CuPt<sub>3</sub>Sc<sub>3</sub>Ge<sub>2</sub> (P31m, no. 157), Y at the Sc position (YSc), 1 in 9 by HSE -> electronic DOS in a window of about ±0.4 eV centered on the Fermi energy 0.368 states/eV per atom
monoclinic arsenic telluride, vanadium at the Te position (site 1 of 3), 16.7% V by BEEF-vdW (remark: doubtful: the moment doesn't fit the electron count, so bands are partly filled on this k-mesh) -> total magnetization of the cell 1.451 μ_B, maximum local spin moment 1.485 μ_B
scheelite lutetium niobate(001), 5.4 Å film by HSE -> E<sub>vac</sub> − E<sub>VBM</sub> 8.43 eV
SnCuBa (P4/nmm, no. 129), La at the Ba position (LaBa), 1 in 8 by r²SCAN -> substitution energy -0.49 eV
Zn<sub>3</sub>Ni<sub>2</sub>Pd<sub>2</sub>(10-11) (R-3m, no. 166), 10.5 Å film by TM -> E<sub>vac</sub> − E<sub>F</sub> 4.26 eV
Al<sub>3</sub>PdIr<sub>2</sub>Zr<sub>3</sub> (P-62m, no. 189) by optB88-vdW (remark: doubtful: it includes the strain energy of another functional's geometry) -> E<sub>f</sub> -0.91 eV atom⁻¹
Mo<sub>3</sub>SiGe<sub>5</sub> (C2, no. 5) by MACE-MPA-0 (machine-learned potential) -> volume per atom 15.1 Å^3/atom
hexagonal zirconium monoxide(10-10) (P-62m, no. 189), 12.1 Å film by r²SCAN -> electronic DOS in a window of about ±0.2 eV centered on the Fermi energy 0.469 states/eV per atom